Calculated properties

Formula & Method & Mo-H separation at the saddle point for the dissociating bond [Å] & ν$_{imag}$ of the transition state (magnitude, slab frozen) [1/cm] & net adsorbate charge at the transition state from Bader analysis [e] & Zero-point energy correction to the forward activation energy [eV] \\
\hline
MoH$_2$(ads) → MoH(ads) + H(ads) on the Mo(110) surface & rev-vdW-DF2 & 2.37 & 561 & -0.64 & -0.08 \\